{"formula": "Ni4ZnSb", "sg": "C2/m", "xc": "r2SCAN meta-GGA", "volume [Å³ per atom]": 12.4}
{"formula": "hexagonal GeSb4Te7", "sg": "P-3m1", "case": "121Sb Mössbauer spectrum", "xc": "r2SCAN+rVV10", "mean isomer shift against InSb [mm/s]": -6.07}
{"formula": "C8H12O3", "sg": "P-1", "xc": "r2SCAN+rVV10", "energy above hull [meV/atom]": 207, "cohesive energy [eV/atom]": 4.57, "density [g/cm³]": 1.36}
{"formula": "tantalum niobium boride Ta2Nb3B6", "sg": "Cmmm, no. 65", "xc": "r2SCAN meta-GGA", "states at the Fermi level per eV per atom of its element (Ta 5d)": 0.38, "states at the Fermi level per eV per atom of its element (Nb 4d)": 0.53, "states at the Fermi level per eV per atom of its element (B 2p)": 0.063}
{"formula": "Ni4Cu5 intermetallic", "sg": "I4/mmm, no. 139", "xc": "r2SCAN meta-GGA", "field gradient Vzz (Ni) [×10²¹ V/m²]": -0.61, "field gradient's asymmetry (Ni)": 0.16, "quadrupole coupling size (Ni) [MHz]": 2.39, "highest NQR line (Ni) [MHz]": 1.20}
{"formula": "magnesium iron chromium oxide Mg30FeCrO32", "sg": "Pmmm, no. 47", "xc": "r2SCAN+U", "electron mass (along b) [m_e]": 38, "electron mass (along c) [m_e]": 44}
{"formula": "PdPt2Be3 intermetallic", "sg": "P-3m1, no. 164", "xc": "r2SCAN meta-GGA", "interband ε2 (3 eV)": 11, "interband ε2 (5 eV)": 6.2}
{"formula": "La2MgNi4Ga3 intermetallic", "sg": "P-4m2, no. 115", "xc": "r2SCAN meta-GGA", "states at the Fermi level per eV per atom of its element (La 5d)": 0.85, "states at the Fermi level per eV per atom of its element (La 4f)": 0.098, "states at the Fermi level per eV per atom of its element (Ni 3d)": 0.59, "states at the Fermi level per eV per atom of its element (Ga 4s)": 0.056, "states at the Fermi level per eV per atom of its element (Ga 4p)": 0.69}
{"formula": "MgIrZn intermetallic", "sg": "Imma, no. 74", "xc": "r2SCAN meta-GGA", "states at the Fermi level per eV per atom of its element (Ir 5d)": 0.81, "states at the Fermi level per eV per atom of its element (Zn 3d)": 0.018}
{"formula": "BaV2(P2O7)2", "sg": "P-1, no. 2", "xc": "r2SCAN+U", "electron mass (at 2° from a) [m_e]": 7.6}
{"formula": "calcium cadmium indium chloride CaCdInCl5", "sg": "C2/c, no. 15", "xc": "r2SCAN+rVV10", "field gradient Vzz (In) [×10²¹ V/m²]": 6.42, "field gradient's asymmetry (In)": 0.35, "quadrupole coupling size (In) [MHz]": 120, "highest NQR line (In) [MHz]": 19.8}
{"formula": "Ba2AgIn intermetallic", "sg": "P4/mmm, no. 123", "xc": "r2SCAN meta-GGA", "interband ε2 (0.5 eV)": 37, "interband ε2 (0.75 eV)": 58, "interband ε2 (1 eV)": 35, "interband ε2 (1.25 eV)": 16, "interband ε2 (1.5 eV)": 13, "interband ε2 (2 eV)": 7.3}
{"formula": "V4MnAl intermetallic", "sg": "C2/m, no. 12", "xc": "r2SCAN meta-GGA", "states at the Fermi level per eV per atom of its element (V 3d)": 0.81, "states at the Fermi level per eV per atom of its element (Mn 3d)": 0.62, "states at the Fermi level per eV per atom of its element (Al 3p)": 0.24}
{"formula": "mercury gallium oxide HgGa2O4", "sg": "Fd-3m, no. 227", "xc": "r2SCAN meta-GGA", "mean Bader charge (Hg) [e]": 1.03, "mean Bader charge (Ga) [e]": 1.98, "mean Bader charge (O) [e]": -1.25}
{"formula": "ScCrRh2", "sg": "P4/mmm", "xc": "r2SCAN meta-GGA", "absorption of a small sphere in water (400 to 700 nm) [μm²/μm³]": 17, "absorption of a small sphere in water (700 to 1350 nm) [μm²/μm³]": 5.3}
{"formula": "TmNi2P2", "sg": "I4/mmm", "xc": "r2SCAN meta-GGA", "nearest neighbours (Ni–P) [Å]": 2.25, "nearest neighbours (Tm–P) [Å]": 2.94}